First-principles data

We ran r2SCAN on r2SCAN+rVV10 geometries on an O atom (bonded to Ru) of intact adsorbed RuO4 on adsorbate-free Cu(111) (at a coverage of 1.14/nm²) (remark: a charge-transfer final state, so the main line may lie higher) and found that its final-state partial charge on O from Bader analysis, including the charge of the core hole is -0.51 e and its ΔN_Bader of the adsorbate (core-hole state minus ground state, overestimates charge transfer) is 0.88.
When gaseous NH3 is calculated with ωB97X-D3(BJ), the magnitude of the dipole moment is 1.70 D.
When Cl at the O position (Cl(O)) in monoclinic Ga2O3 (charge +1, on the O site with 3 Ga at 1.84 to 1.94 Å, atom: Ga with 3 O at 1.80 to 1.81 Å and 1 Cl at 2.27 Å, 2.3 Å from the defect) is calculated with PBEsol ΔSCF on r2SCAN geometries (remark: such values missed their lab check, which had only other elements), the gallium 2p core-electron binding energy minus its value at the same site in the defect-free lattice is 0.89 eV and the Ga 2p XPS chemical shift vs. the mean of all gallium sites in the defect-free crystal is 0.96 eV.
We ran RPBE//rev-vdW-DF2 on the H-transfer step from adsorbed CH3C(CH)C(CH2)CH3 to the Ru(0001) surface, CH3C(CH)C(CH2)CH3* → CH3C(C)C(CH2)CH3* + H* (remark: not checked against measurements) and found that its energy change of the surface reaction, each species adsorbed on its own is -0.33 eV.
When the gas-phase protolysis SiBr4 + N2H4 → SiBr3NHNH2 + HBr is calculated with ωB97M-V//ωB97X-D3(BJ), the Eckart transmission coefficient for the highest-energy transition state at 100 °C is 1, the Eckart transmission coefficient for the highest-energy transition state at 200 °C is 1, the Eckart transmission coefficient for the highest-energy transition state at 300 °C is 1 and the Eckart transmission coefficient for the highest-energy transition state at 400 °C is 1.
We ran PBE0-D3(BJ)//ωB97X-D3(BJ) on the gas-phase dissociation CHF2O → COF2 + H (parent molecule: difluoromethoxy radical) (remark: not checked against measurements) and found that its bond dissociation energy at 0 K is 0.25 eV.
We ran transition-state theory on HSE06-D3(BJ)//r2SCAN+rVV10 on the reaction O-H* + HfCpCl3 → O-HfCl3* + CpH (HfCpCl3 = trichloro(cyclopentadienyl)hafnium) on a-Al2O3 with a surface OH coverage of 7.2 per nm² (in-plane cell area 1.11 nm², pressure of the gas 10 Pa) (remark: r2SCAN+rVV10 missed its lab check on sticking probabilities; a higher saddle may lie on the way; includes a surface proton's move; one patch of a glass that a learned potential made; other bonds change too; the slab has a lower form; with estimated vibrations) and found that its base-10 logarithm of the unimolecular rate constant from the adsorbed state in s⁻¹ at 250 °C is 0.9.
When the elementary step NH3* → NH2* + H* on C6H6-covered Mo(110) with 1.1 preadsorbed C6H6 per nm² (surface cell area 1.75 nm²) is calculated with harmonic transition-state theory on RPBE//rev-vdW-DF2 (remark: any barrier to entering the layer is left out), the log10 of the reactive sticking coefficient at 300 °C, neglecting site blocking by the layer is -5.7.
We ran r2SCAN+rVV10 on a free-standing (011) slab of monoclinic (P21/c) HfO2 with 8 cation layers (double-sided NH3 adsorption, 3 per side per 37 Å² cell) (remark: not checked against measurements; sensitive to the arrangement of H) and found that its ⟨d(OH–cation)⟩ for OH shared by 2 cations (lower-vacuum-level surface) is 2.18 Å and its mean q_Bader of OH bound to 2 cations (face with lower E_vac) is -0.70 e.
When trimethyl(pyrrolidino)silane adsorbed on TiN(111), with a full layer of NH in the places of the next N (intact molecule, surface coverage 1.08 nm^-2) is calculated with r2SCAN+rVV10 (remark: an idealized termination), the N-H(surf)···N hydrogen bond length (shortest, H···N) is 2.40 Å.
When a H–H defect pair (H(i)–H(i)) in Si-I (most stable configuration of each charge state) is calculated with r²SCAN, the relaxation volume ΔV_rel of the 0 charge state is 5.1 Å3, the lowest (most negative or least positive) strain derivative of the formation energy among defect orientations, (001) biaxial tension, q = 0 is -45 meV/%, the largest (most positive or least negative) strain derivative of the formation energy among defect orientations, (001) biaxial tension, q = 0 is -36 meV/%, the strain derivative of the defect formation energy for uniaxial stress along [110] (tensile strain positive), charge state 0, minimum over defect orientations is -21 meV/% and the strain sensitivity of the defect formation energy under [110] uniaxial tensile stress, signed maximum over orientations (q = 0) is -17 meV/%.
We ran optB88-vdW//rev-vdW-DF2 on Al(EtCp)(CH3)2 adsorbed on Al/Ni-terminated NiAl(110) (remark: the same calculation in rev-vdW-DF2 missed its lab check on binding energies) and found that its ΔG of adsorption at 200 °C and a pressure of 10 Pa, harmonic adsorbate model is 0.40 eV, its ΔG of adsorption at 300 °C and a pressure of 10 Pa, harmonic adsorbate model is 0.71 eV and its ΔG of adsorption at 400 °C and a pressure of 10 Pa, harmonic adsorbate model is 1.03 eV.